a-SiO₂ slab with 4.1 surface OH per nm², reaction [C2H3O2]* + MoO2Br2 → Br* + [C2H3O2]MoO2Br at a full inhibitor layer of acetic acid (bound by AcOH + OH* → C2H3O2* + H2O; 3.4 per nm²), less one molecule per cell,, surface cell area 1.45 nm² | rev-vdW-DF2//r2SCAN+rVV10 (remark: not checked against measurements; one patch of a glass that a learned potential made; the slab has a lower form) | transition-state energy referenced to the reactants at infinite separation 1.06 eV | activation barrier from the adsorbed state 1.68 eV | final-state energy with products adsorbed, relative to reactants at infinite separation -0.18 eV | reaction energy to the fully separated products, referenced to the separated reactants 0.44 eV